First-principles data

PBEsol+DMFT gives FeInPb [Ima2] a largest lasting moment of a d shell in the paramagnet of 1.836 μB, a largest instantaneous moment of a d shell of 2.333 μB and a mass enhancement of the quasiparticles of 4.457. PBEsol+DMFT gives Mn5Te4 [I4/m] a largest lasting moment of a d shell in the paramagnet of 2.283 μB and a largest instantaneous moment of a d shell of 2.867 μB. PBEsol+DMFT predicts that RhMn [Pm-3m] has a largest lasting moment of a d shell in the paramagnet of 3.807 μB and a largest instantaneous moment of a d shell of 3.935 μB. PBEsol+DMFT predicts that Nb$_4$AgAlC$_2$ [P-6m2] has a largest lasting moment of a d shell in the paramagnet of 0.084 μB, a largest instantaneous moment of a d shell of 1.697 μB and a mass enhancement of the quasiparticles of 1.079.